1. Nb2BAs (space group P63/mmc), on the lattice of Nb2CAs: TPSS calculated VBM–CBM gap 0.0 eV
2. LiTaO3 (space group Cmcm): r2SCAN+rVV10 calculated VBM–CBM gap 4.2 eV [lab value: LiTaO3 (R3c): band gap 4.7 eV]
3. GeSeSn3Te3 (space group R3m), biaxial ε∥ = -2%, (0001) plane: PBE calculated VBM–CBM gap 0.0 eV
4. C3Hf2W2 (space group R-3m), uniaxial [0001] strain of +0.5%: PBE calculated VBM–CBM gap 0.0 eV